Calculated properties

vacuum-separated HfO2 (001) slab containing 6 cation planes and constructed from the non-centrosymmetric orthorhombic structure (space group Pca2_1), polarization along c, 1 Cl⁻ adsorbed on the positive surface and 1 H⁺ on the negative surface per 26 Å² cell by HSE06 on r2SCAN+rVV10 geometries (remark: not checked against measurements) -> surface energy σ (mean of both faces, relative to the crystal and free HCl at 0 K) 1.17 J/m^2, E_rel w.r.t. monoclinic P21/c bulk and HCl(g) at 0 K 391.5 meV per cation, E(parent bulk) − E(monoclinic P21/c bulk) 72.4 meV per cation